Simulation summary

Q: What does PET-OMat-S (machine-learned potential) give for AgCuAl2 (No. 8) (uniaxial strain ε = +1.6% along [001])?
A: The volume is 15.3 Å3/atom.

Q: What does DFT (PBEsol) give for RuSn2 (No. 140)?
A: The electronic density of states near the Fermi level (within about 0.2 eV) is 0.659 states/eV per atom.

Q: What does DFT (PBEsol) give for a sheet of GeSSe (+1.5% biaxial strain in its plane)?
A: The nearest-neighbor distance averaged over all atoms is 2.481 Å, the thickness t measured between outermost atomic centres is 2.867 Å, the shortest S–neighbor distance in the first coordination shell is 2.454 Å and the distance from sulfur to the furthest atom in its first coordination sphere is 2.454 Å.

Task: estimate the GFN1-xTB (tight binding) result for Ga4AlAs5 (No. 119) (remark: without LO-TO splitting).
Answer: highest optical phonon frequency at Γ 337 cm⁻¹